{"formula": "carbon-depositing step CC(O)O* → CO2* + C* on the (100) face of rhodium", "xc": "r2SCAN+rVV10//rev-vdW-DF2", "remark": "the same calculation in rev-vdW-DF2 missed its lab check", "activation barrier from the adsorbed reactant [eV]": 0.37}
{"formula": "reaction Ru(dmpd)2* → Ru(CH3C(CH)CHC(CH2)CH3)(dmpd)* + H* on Ru(0001) precovered with 5.0 O per nm²", "case": "1.59 nm² cell, dmpd: 2,4-dimethylpentadienyl", "xc": "optB88-vdW//rev-vdW-DF2", "remark": "the same calculation in rev-vdW-DF2 missed its lab check on clean surfaces' barriers", "activation barrier from the adsorbed reactant [eV]": 0.35, "energy of the transition state less that on the clean surface, both relative to the gas [eV]": 0.19}